First-principles data

Y<sub>6</sub>SnTe<sub>3</sub>Se<sub>2</sub> in C2/m by HSE06 hybrid DFT -> theoretical bandgap 0.00 eV
HfSi in Cmcm by HSE06 hybrid DFT -> theoretical bandgap 0.00 eV